Simulation summary

crystal, symmetry, theory, static dielectric constant, expt.
bismuth oxide, R-3c, r²SCANh, 45.4, "Bi2O3 (P21/c): static permittivity 18.2 (298 K, at 2 MHz)"
gadolinium pyrosilicate, P21/c, "r²SCAN, with HSE06's ε∞", 13.1, -
Pr3HfAs2F7, P63/mmc, r²SCAN, 28.1, -
Sr4GeSiB4O14, P-4, r²SCAN, 10.0, -
BiGaO3, Pmc21, r²SCAN, 49.6, -
BAsO3, P213, r²SCAN, 3.1, -
Na12Sr2Ca(CN2)9, P-3m1, r²SCAN, 8.1, -
monoclinic tridymite (SiO2), Cc, r²SCAN, 3.9, SiO2 (phase not stated): static permittivity 3.9
IrB, F-43m, HSE06+D3, 46.6, -
Sr3LaP3, R3c, r²SCAN+rVV10, 22.9, -
sodium aluminate, Pbca, r²SCAN, 7.2, -
vanadium pentoxide, P21/c, r²SCAN+U, 24.2, V2O5 (Pmmn): static permittivity 14
GeSiB2As4O13, P1, HSE06, 4.3, -
Sr2Eu(PO4)2, R-3m, "r²SCAN+rVV10, with HSE06's ε∞", 26.9, -
Mn5Ti3GeO18, Cm, PBEsol+U, 25.9, -
BeS2, P-421m, HSE06, 4.4, -
calcium titanate, R3c, r²SCAN, 52.3, "CaTiO3 (Pnma): static permittivity 162 (ceramic, 293 K, at 1 MHz)"
Ca2Ru2O7, P21, "r²SCAN, with HSE06's ε∞", 28.4, -
MnZrF6·5H2O, C2, PBEsol+U, 6.9, -
orthorhombic cadmium diphosphide, -, r²SCANh, 10.0, -
Rb4Re2O9, P1, r²SCAN0, 6.1, -
AlW3O8, P-1, "r²SCAN+U, with PBEsol+U's ε∞", 17.2, -
MgAl4Te7, P1, HSEsol, 9.6, -
MgGa2SiAs4, I-42m, r²SCANh, 11.8, -